DFT results

At the r2SCAN level, fluorite-type TiH₂ (remark: the magnetic order is undecided) shows a maximum local magnetic moment of 0.14 μB, a saturation magnetization of 0.12 T, a modulus of the electron spin polarization P(EF) of 11 % and an energy of the lowest non-ferromagnetic order relative to the ferromagnetic state of 2 meV per magnetic atom. According to r²SCAN+U, AlTiO3 (space group Pnma) has a maximum local magnetic moment of 0.75 μB, a saturation magnetization of 0.00 T and an energy of the lowest non-ferromagnetic order relative to the ferromagnetic state of -1 meV per magnetic atom. According to r2SCAN, Sc₂Co₂In (space group P4/mbm) (remark: the magnetic order is undecided) has a maximum local magnetic moment of 1.45 μB, a saturation magnetization of 0.25 T, a modulus of the electron spin polarization P(EF) of 41 % and an energy of the lowest non-ferromagnetic order relative to the ferromagnetic state of 4 meV per magnetic atom. According to r²SCAN+U, NiMnO2 (space group Pmmn) has a maximum local magnetic moment of 4.18 μB, a saturation magnetization of 0.00 T and an energy of the lowest non-ferromagnetic order relative to the ferromagnetic state of -90 meV per magnetic atom.